## amorphous In-Ga-Zn-O (In:Ga:Zn = 1:1:2), O atom (bonded to 1 In and 3 Zn; 2.85 Å from the defect) at an O vacancy holding one H (charge -1; as H on metal; the missing O was bonded to 2 Ga and 1 Zn; nearest metals Ga at 1.6 Å, Zn at 2.0 Å, In at 3.0 Å, Zn at 3.2 Å and Zn at 3.4 Å)
LAK on r²SCAN geometries results
remark: such values missed their lab check; a learned potential made the glass; it may ionize in a larger cell; metals trap two of the electrons, and in HSE06 such forms are almost never as stable as charge +1; includes a lasting rearrangement of the glass
¹⁷O quadrupole coupling C_Q (eQV_zz/h): -2.29 MHz

## InGaZnO4 (amorphous), O atom (bonded to 4 In at 2.12 to 2.30 Å), melt-quench model no. 8, without defects
HSE06 on r²SCAN geometries results
remark: such values missed their lab check; a learned potential made the glass
¹⁷O quadrupole coupling C_Q (eQV_zz/h): -1.26 MHz